Simulation summary

Formula & System & Theory & Result \\
\hline
H-terminated Si(110) (one H per top-layer Si atom) & reaction Si-H* + BCl3 → Si-Cl* + BHCl2, supercell area of 1.25 nm² & r2SCAN+rVV10 & product-state length of the newly formed Si–Cl bond 2.09 Å \\
α-cristobalite SiO2(101) with 4.9 Si-H per nm² & etch step (*O)3SiH + HCl(g) → (*O)3SiCl + H2(g) (HCl replacing H), in-plane cell area of 1.63 nm² & r2SCAN+rVV10 & product Si-Cl bond length (new bond) 2.03 Å \\